Relaxed structures from a DFT study of interstitial Ni at the 30° Shockley partial in Ge (Fd-3m)

They can include metastable forms and reference structures, such as a clean host or a free molecule. Learned potentials proposed many of the starting structures, and made any amorphous part.

The defect in the perfect supercell (Ge576Ni), relaxed in r2SCAN:
577
Lattice="20.8635 -19.6703 0 20.8635 19.6703 0 0 0 16.0607" pbc="T T T"
Ge 20.866 -17.21 0.001
Ge 23.183 -16.392 0.001
Ge 16.226 -13.934 0.001
Ge 23.181 -13.934 0.001
Ge 18.544 -13.114 0.001
Ge 25.498 -13.115 0.001
Ge 11.591 -10.655 0
Ge 18.544 -10.655 0.001
Ge 25.494 -10.657 0.002
Ge 13.908 -9.835 0
Ge 20.861 -9.835 0.001
Ge 27.81 -9.838 0.002
Ge 13.908 -7.377 0
Ge 20.861 -7.377 0
Ge 27.803 -7.381 0.004
Ge 9.275 -6.557 0
Ge 16.226 -6.557 0
Ge 23.179 -6.557 0.001
Ge 30.119 -6.566 0.007
Ge 9.274 -4.098 0
Ge 16.226 -4.098 0
Ge 23.175 -4.099 0.003
Ge 37.108 -4.089 0.007
Ge 4.639 -3.278 0.001
Ge 11.592 -3.278 0
Ge 18.543 -3.279 0.001
Ge 25.491 -3.278 0.004
Ge 32.423 -3.282 0.011
Ge 4.639 -0.82 0.001
Ge 11.592 -0.82 0
Ge 18.545 -0.82 0
Ge 25.499 -0.82 0
Ge 32.453 -0.821 -0.001
Ge 39.417 -0.817 0.002
Ge 0.006 0.002 0.002
Ge 6.957 0 0.001
Ge 13.91 0 0
Ge 20.863 0 0.001
Ge 27.818 0.001 0
Ge 34.773 -0.001 0.001
Ge 6.956 2.459 0.001
Ge 13.91 2.459 0
Ge 20.863 2.459 0
Ge 27.818 2.459 0.001
Ge 34.772 2.458 0.001
Ge 9.274 3.279 0.001
Ge 16.228 3.278 0.001
Ge 23.181 3.279 0
Ge 30.135 3.279 0.001
Ge 37.09 3.278 0.001
Ge 9.273 5.737 0.001
Ge 16.228 5.736 0
Ge 23.182 5.737 0
Ge 30.136 5.738 0.001
Ge 11.592 6.557 0.001
Ge 18.546 6.557 0.001
Ge 25.5 6.557 0.001
Ge 32.454 6.557 0
Ge 11.591 9.016 0.001
Ge 18.546 9.015 0
Ge 25.501 9.015 0
Ge 13.911 9.836 0
Ge 20.864 9.835 0
Ge 27.819 9.836 0.001
Ge 13.94 12.297 0.011
Ge 20.873 12.294 0.004
Ge 27.821 12.294 0.001
Ge 23.189 13.114 0.003
Ge 23.185 15.572 0.001
Ge 18.561 16.396 0.005
Ge 19.705 -16.392 2.008
Ge 19.703 -13.934 2.008
Ge 26.659 -13.933 2.008
Ge 15.067 -13.114 2.008
Ge 22.021 -13.114 2.008
Ge 15.067 -10.655 2.008
Ge 22.019 -10.656 2.009
Ge 28.975 -10.655 2.008
Ge 10.432 -9.835 2.008
Ge 17.384 -9.835 2.008
Ge 24.336 -9.836 2.009
Ge 10.433 -7.377 2.008
Ge 17.384 -7.377 2.008
Ge 24.334 -7.377 2.01
Ge 31.296 -7.377 2.007
Ge 12.75 -6.557 2.008
Ge 19.701 -6.557 2.007
Ge 26.65 -6.558 2.012
Ge 33.616 -6.556 2.006
Ge 5.799 -4.098 2.007
Ge 12.75 -4.098 2.008
Ge 19.7 -4.099 2.009
Ge 26.653 -4.099 2.01
Ge 33.611 -4.099 2.006
Ge 8.116 -3.278 2.008
Ge 15.067 -3.278 2.008
Ge 22.017 -3.278 2.009
Ge 28.971 -3.279 2.011
Ge 35.931 -3.278 2.007
Ge 1.164 -0.819 2.009
Ge 8.116 -0.82 2.008
Ge 15.068 -0.82 2.008
Ge 22.022 -0.82 2.008
Ge 28.977 -0.82 2.008
Ge 35.933 -0.819 2.008
Ge 3.481 0.001 2.009
Ge 10.433 0 2.008
Ge 17.386 0 2.008
Ge 24.34 0.001 2.008
Ge 31.295 0.001 2.008
Ge 38.252 0 2.008
Ge 3.479 2.459 2.008
Ge 10.433 2.458 2.008
Ge 17.387 2.458 2.008
Ge 24.34 2.459 2.008
Ge 31.294 2.46 2.008
Ge 38.25 2.459 2.008
Ge 5.797 3.279 2.008
Ge 12.751 3.278 2.008
Ge 19.704 3.278 2.008
Ge 26.658 3.279 2.008
Ge 33.613 3.279 2.008
Ge 12.751 5.736 2.008
Ge 19.705 5.737 2.008
Ge 26.659 5.737 2.008
Ge 33.613 5.737 2.008
Ge 8.114 6.557 2.008
Ge 15.069 6.555 2.008
Ge 22.023 6.557 2.008
Ge 28.977 6.558 2.008
Ge 15.068 9.014 2.008
Ge 22.024 9.015 2.008
Ge 28.977 9.016 2.008
Ge 10.431 9.835 2.008
Ge 17.387 9.835 2.008
Ge 24.342 9.835 2.008
Ge 17.393 12.294 2.01
Ge 24.347 12.293 2.009
Ge 19.711 13.114 2.01
Ge 26.663 13.114 2.009
Ge 19.713 15.573 2.012
Ge 22.03 16.393 2.01
Ge 20.864 -17.212 4.016
Ge 23.182 -16.392 4.016
Ge 16.226 -13.934 4.016
Ge 23.181 -13.934 4.016
Ge 18.544 -13.114 4.016
Ge 25.499 -13.114 4.016
Ge 11.59 -10.655 4.016
Ge 18.543 -10.655 4.016
Ge 25.498 -10.655 4.016
Ge 13.908 -9.835 4.016
Ge 20.86 -9.836 4.016
Ge 27.816 -9.835 4.016
Ge 13.909 -7.377 4.016
Ge 20.858 -7.377 4.016
Ge 27.817 -7.377 4.016
Ge 9.275 -6.557 4.016
Ge 16.226 -6.557 4.016
Ge 23.173 -6.557 4.016
Ge 30.137 -6.557 4.016
Ge 9.274 -4.098 4.016
Ge 16.225 -4.098 4.016
Ge 23.176 -4.098 4.016
Ge 30.137 -4.098 4.016
Ge 37.09 -4.098 4.015
Ge 4.643 -3.278 4.016
Ge 11.591 -3.278 4.016
Ge 18.542 -3.279 4.016
Ge 25.493 -3.278 4.016
Ge 32.456 -3.277 4.016
Ge 4.641 -0.819 4.016
Ge 11.592 -0.82 4.016
Ge 18.545 -0.82 4.016
Ge 25.499 -0.82 4.016
Ge 32.454 -0.819 4.016
Ge 39.411 -0.82 4.016
Ge 0.002 0 4.016
Ge 6.958 0.001 4.016
Ge 13.91 0 4.016
Ge 20.863 0 4.016
Ge 27.817 0 4.016
Ge 34.773 0.001 4.016
Ge 6.956 2.459 4.016
Ge 13.91 2.458 4.016
Ge 20.863 2.459 4.016
Ge 27.818 2.458 4.016
Ge 34.772 2.459 4.016
Ge 9.274 3.279 4.016
Ge 16.228 3.277 4.016
Ge 23.181 3.279 4.016
Ge 30.135 3.28 4.016
Ge 37.09 3.278 4.016
Ge 9.273 5.737 4.016
Ge 16.229 5.735 4.016
Ge 23.182 5.737 4.016
Ge 30.136 5.738 4.016
Ge 11.591 6.556 4.016
Ge 18.546 6.557 4.016
Ge 25.5 6.557 4.016
Ge 32.454 6.557 4.016
Ge 11.591 9.015 4.015
Ge 18.546 9.016 4.015
Ge 25.501 9.015 4.016
Ge 13.909 9.834 4.016
Ge 20.865 9.835 4.016
Ge 27.819 9.836 4.016
Ge 13.908 12.292 4.016
Ge 20.87 12.293 4.016
Ge 27.822 12.294 4.016
Ge 16.227 13.114 4.015
Ge 23.188 13.114 4.016
Ge 23.19 15.572 4.016
Ge 18.547 16.392 4.016
Ge 19.705 -16.392 6.023
Ge 19.703 -13.934 6.023
Ge 26.659 -13.933 6.023
Ge 15.067 -13.114 6.023
Ge 22.021 -13.114 6.023
Ge 15.067 -10.655 6.023
Ge 22.019 -10.656 6.022
Ge 28.975 -10.655 6.023
Ge 10.432 -9.835 6.023
Ge 17.384 -9.835 6.023
Ge 24.336 -9.836 6.022
Ge 10.433 -7.377 6.023
Ge 17.384 -7.377 6.024
Ge 24.334 -7.377 6.021
Ge 31.296 -7.377 6.024
Ge 12.75 -6.557 6.023
Ge 19.701 -6.557 6.024
Ge 26.65 -6.558 6.019
Ge 33.616 -6.556 6.026
Ge 5.799 -4.098 6.024
Ge 12.75 -4.098 6.023
Ge 19.7 -4.099 6.023
Ge 26.653 -4.099 6.021
Ge 33.611 -4.099 6.026
Ge 8.116 -3.278 6.024
Ge 15.067 -3.278 6.023
Ge 22.017 -3.278 6.022
Ge 28.971 -3.279 6.02
Ge 35.931 -3.278 6.024
Ge 1.164 -0.819 6.022
Ge 8.116 -0.82 6.023
Ge 15.069 -0.82 6.023
Ge 22.022 -0.82 6.023
Ge 28.977 -0.82 6.023
Ge 35.933 -0.819 6.023
Ge 3.481 0.001 6.022
Ge 10.433 0 6.023
Ge 17.386 0 6.023
Ge 24.34 0.001 6.023
Ge 31.295 0.001 6.023
Ge 38.252 0 6.023
Ge 3.479 2.459 6.023
Ge 10.433 2.458 6.023
Ge 17.387 2.458 6.023
Ge 24.34 2.459 6.023
Ge 31.294 2.46 6.023
Ge 38.25 2.459 6.023
Ge 5.797 3.279 6.023
Ge 12.751 3.278 6.023
Ge 19.704 3.278 6.023
Ge 26.658 3.279 6.023
Ge 33.613 3.279 6.023
Ge 12.751 5.736 6.023
Ge 19.705 5.737 6.023
Ge 26.659 5.737 6.023
Ge 33.613 5.737 6.023
Ge 8.113 6.557 6.023
Ge 15.069 6.555 6.023
Ge 22.023 6.557 6.023
Ge 28.977 6.558 6.023
Ge 15.068 9.014 6.023
Ge 22.024 9.015 6.023
Ge 28.977 9.016 6.023
Ge 10.431 9.835 6.023
Ge 17.387 9.835 6.023
Ge 24.342 9.835 6.023
Ge 17.393 12.294 6.02
Ge 24.347 12.293 6.022
Ge 19.711 13.114 6.021
Ge 26.663 13.114 6.023
Ge 19.713 15.573 6.019
Ge 22.03 16.393 6.021
Ge 20.866 -17.21 8.03
Ge 23.183 -16.392 8.03
Ge 16.227 -13.934 8.03
Ge 23.181 -13.934 8.03
Ge 18.544 -13.114 8.031
Ge 25.498 -13.115 8.03
Ge 11.591 -10.655 8.031
Ge 18.544 -10.655 8.03
Ge 25.494 -10.657 8.029
Ge 13.908 -9.835 8.031
Ge 20.861 -9.835 8.03
Ge 27.81 -9.838 8.029
Ge 13.908 -7.377 8.031
Ge 20.861 -7.377 8.031
Ge 27.803 -7.381 8.027
Ge 9.275 -6.557 8.031
Ge 16.226 -6.557 8.031
Ge 23.179 -6.557 8.031
Ge 30.118 -6.566 8.024
Ge 9.275 -4.098 8.031
Ge 16.226 -4.098 8.031
Ge 23.175 -4.099 8.029
Ge 30.112 -4.108 8.034
Ge 37.108 -4.089 8.024
Ge 4.639 -3.278 8.031
Ge 11.592 -3.278 8.031
Ge 18.543 -3.279 8.031
Ge 25.491 -3.278 8.028
Ge 32.423 -3.281 8.021
Ge 4.639 -0.82 8.03
Ge 11.592 -0.82 8.031
Ge 18.545 -0.82 8.031
Ge 25.499 -0.82 8.031
Ge 32.453 -0.821 8.032
Ge 39.417 -0.817 8.029
Ge 0.006 0.002 8.03
Ge 6.957 0 8.03
Ge 13.91 0 8.031
Ge 20.863 0 8.031
Ge 27.818 0.001 8.031
Ge 34.773 0 8.03
Ge 6.956 2.459 8.031
Ge 13.91 2.459 8.031
Ge 20.863 2.459 8.031
Ge 27.818 2.459 8.03
Ge 34.772 2.458 8.03
Ge 9.274 3.279 8.03
Ge 16.228 3.278 8.031
Ge 23.181 3.279 8.031
Ge 30.135 3.28 8.03
Ge 37.09 3.278 8.031
Ge 9.273 5.737 8.031
Ge 16.228 5.736 8.031
Ge 23.182 5.737 8.031
Ge 30.136 5.738 8.031
Ge 11.592 6.557 8.03
Ge 18.546 6.556 8.03
Ge 25.5 6.557 8.031
Ge 32.454 6.557 8.031
Ge 11.591 9.016 8.03
Ge 18.546 9.015 8.031
Ge 25.501 9.015 8.031
Ge 13.911 9.836 8.031
Ge 20.864 9.835 8.031
Ge 27.819 9.836 8.031
Ge 13.94 12.297 8.021
Ge 20.873 12.294 8.027
Ge 27.821 12.294 8.031
Ge 16.251 13.123 8.034
Ge 23.189 13.114 8.029
Ge 23.185 15.572 8.031
Ge 18.561 16.396 8.027
Ge 19.708 -16.388 10.038
Ge 19.706 -13.931 10.038
Ge 26.655 -13.937 10.038
Ge 15.068 -13.114 10.038
Ge 22.023 -13.112 10.038
Ge 15.067 -10.655 10.038
Ge 22.021 -10.655 10.038
Ge 28.964 -10.663 10.037
Ge 10.432 -9.835 10.039
Ge 17.385 -9.835 10.038
Ge 24.338 -9.835 10.038
Ge 31.278 -9.846 10.032
Ge 10.433 -7.377 10.039
Ge 17.385 -7.377 10.038
Ge 24.337 -7.377 10.039
Ge 31.276 -7.391 10.025
Ge 12.75 -6.557 10.039
Ge 19.702 -6.557 10.038
Ge 26.655 -6.558 10.04
Ge 33.593 -6.588 9.996
Ge 5.798 -4.098 10.038
Ge 12.75 -4.098 10.039
Ge 19.701 -4.099 10.038
Ge 26.643 -4.1 10.036
Ge 33.633 -4.067 9.997
Ge 8.115 -3.278 10.038
Ge 15.067 -3.278 10.039
Ge 22.018 -3.278 10.037
Ge 28.956 -3.277 10.038
Ge 35.95 -3.264 10.025
Ge 1.162 -0.82 10.038
Ge 8.115 -0.82 10.038
Ge 15.069 -0.82 10.039
Ge 22.021 -0.82 10.038
Ge 28.977 -0.819 10.039
Ge 35.948 -0.81 10.032
Ge 3.479 0 10.038
Ge 10.433 0 10.038
Ge 17.386 0 10.038
Ge 24.34 0 10.038
Ge 31.297 0 10.039
Ge 38.263 0.008 10.037
Ge 3.477 2.457 10.038
Ge 10.433 2.459 10.038
Ge 17.387 2.458 10.038
Ge 24.34 2.459 10.038
Ge 31.294 2.459 10.039
Ge 38.255 2.464 10.038
Ge 5.794 3.276 10.038
Ge 12.75 3.279 10.038
Ge 19.704 3.278 10.038
Ge 26.658 3.279 10.038
Ge 33.613 3.278 10.038
Ge 12.751 5.738 10.038
Ge 19.705 5.737 10.038
Ge 26.659 5.737 10.038
Ge 33.613 5.736 10.038
Ge 8.108 6.551 10.038
Ge 15.07 6.556 10.039
Ge 22.023 6.557 10.038
Ge 28.977 6.558 10.038
Ge 15.066 9.016 10.039
Ge 22.024 9.015 10.038
Ge 28.977 9.016 10.038
Ge 17.387 9.835 10.039
Ge 24.342 9.835 10.038
Ge 17.408 12.293 10.037
Ge 24.345 12.294 10.038
Ge 19.721 13.115 10.036
Ge 26.662 13.114 10.038
Ge 19.709 15.574 10.04
Ge 22.026 16.393 10.039
Ge 20.865 -17.211 12.046
Ge 23.183 -16.392 12.046
Ge 16.228 -13.931 12.046
Ge 23.181 -13.933 12.046
Ge 18.546 -13.112 12.046
Ge 25.499 -13.114 12.046
Ge 11.591 -10.655 12.046
Ge 18.544 -10.654 12.046
Ge 25.496 -10.655 12.046
Ge 13.908 -9.835 12.046
Ge 20.862 -9.835 12.046
Ge 27.813 -9.834 12.046
Ge 13.909 -7.377 12.046
Ge 20.861 -7.377 12.046
Ge 27.823 -7.374 12.046
Ge 9.274 -6.556 12.046
Ge 16.226 -6.557 12.046
Ge 23.178 -6.557 12.046
Ge 30.147 -6.553 12.046
Ni 33.612 -5.327 12.046
Ge 9.274 -4.098 12.046
Ge 16.226 -4.098 12.046
Ge 23.175 -4.099 12.046
Ge 30.109 -4.092 12.046
Ge 37.079 -4.102 12.046
Ge 4.639 -3.278 12.046
Ge 11.591 -3.278 12.046
Ge 18.544 -3.279 12.046
Ge 25.49 -3.279 12.046
Ge 32.41 -3.244 12.047
Ge 4.638 -0.82 12.046
Ge 11.592 -0.82 12.046
Ge 18.545 -0.82 12.046
Ge 25.498 -0.82 12.046
Ge 32.479 -0.799 12.046
Ge 39.413 -0.821 12.046
Ge 0.003 0 12.046
Ge 6.956 -0.001 12.046
Ge 13.909 0 12.046
Ge 20.863 0 12.046
Ge 27.816 0.001 12.046
Ge 34.798 0.004 12.046
Ge 6.954 2.457 12.046
Ge 13.91 2.459 12.046
Ge 20.864 2.459 12.046
Ge 27.817 2.459 12.046
Ge 34.776 2.463 12.046
Ge 9.272 3.276 12.046
Ge 16.228 3.277 12.046
Ge 23.181 3.279 12.046
Ge 30.135 3.28 12.046
Ge 37.095 3.282 12.046
Ge 9.269 5.734 12.046
Ge 16.229 5.736 12.046
Ge 23.182 5.737 12.046
Ge 30.136 5.738 12.046
Ge 11.587 6.553 12.046
Ge 18.546 6.556 12.046
Ge 25.5 6.557 12.046
Ge 32.454 6.557 12.046
Ge 11.565 9.011 12.046
Ge 18.547 9.015 12.046
Ge 25.501 9.015 12.046
Ge 13.885 9.815 12.046
Ge 20.866 9.836 12.046
Ge 27.818 9.836 12.046
Ge 13.953 12.26 12.045
Ge 20.873 12.294 12.046
Ge 27.82 12.294 12.046
Ge 16.253 13.107 12.046
Ge 23.189 13.114 12.046
Ge 23.186 15.572 12.046
Ge 18.54 16.39 12.046
Ge 19.708 -16.388 14.054
Ge 19.706 -13.931 14.054
Ge 26.655 -13.937 14.054
Ge 15.067 -13.113 14.054
Ge 22.023 -13.112 14.054
Ge 15.067 -10.655 14.054
Ge 22.021 -10.655 14.054
Ge 28.964 -10.663 14.055
Ge 10.432 -9.835 14.053
Ge 17.385 -9.835 14.054
Ge 24.338 -9.835 14.054
Ge 31.278 -9.846 14.06
Ge 10.433 -7.377 14.053
Ge 17.385 -7.377 14.054
Ge 24.337 -7.377 14.053
Ge 31.276 -7.391 14.066
Ge 12.75 -6.557 14.053
Ge 19.702 -6.557 14.054
Ge 26.655 -6.558 14.052
Ge 33.593 -6.588 14.095
Ge 5.798 -4.098 14.054
Ge 12.75 -4.098 14.053
Ge 19.701 -4.099 14.054
Ge 26.643 -4.1 14.056
Ge 33.633 -4.067 14.095
Ge 8.115 -3.278 14.054
Ge 15.067 -3.278 14.053
Ge 22.018 -3.278 14.054
Ge 28.955 -3.277 14.054
Ge 35.95 -3.264 14.066
Ge 1.162 -0.82 14.054
Ge 8.115 -0.82 14.054
Ge 15.069 -0.82 14.053
Ge 22.021 -0.82 14.054
Ge 28.977 -0.819 14.053
Ge 35.949 -0.81 14.06
Ge 3.479 0 14.054
Ge 10.433 0 14.054
Ge 17.386 0 14.054
Ge 24.34 0 14.054
Ge 31.297 0 14.052
Ge 38.263 0.009 14.055
Ge 3.477 2.457 14.054
Ge 10.433 2.458 14.054
Ge 17.387 2.458 14.054
Ge 24.34 2.459 14.054
Ge 31.294 2.459 14.053
Ge 38.255 2.465 14.054
Ge 5.794 3.276 14.054
Ge 12.75 3.279 14.053
Ge 19.705 3.278 14.054
Ge 26.658 3.279 14.054
Ge 33.613 3.278 14.054
Ge 12.751 5.738 14.054
Ge 19.705 5.737 14.054
Ge 26.659 5.737 14.054
Ge 33.613 5.736 14.053
Ge 8.108 6.551 14.054
Ge 15.07 6.556 14.053
Ge 22.023 6.557 14.054
Ge 28.977 6.558 14.054
Ge 15.066 9.016 14.052
Ge 22.024 9.015 14.054
Ge 28.977 9.016 14.054
Ge 17.387 9.835 14.052
Ge 24.342 9.835 14.054
Ge 17.408 12.293 14.054
Ge 24.345 12.294 14.054
Ge 19.72 13.115 14.056
Ge 26.662 13.114 14.054
Ge 19.709 15.574 14.052
Ge 22.026 16.393 14.053
Ge 30.112 -4.108 16.058
Ge 16.251 13.124 16.058
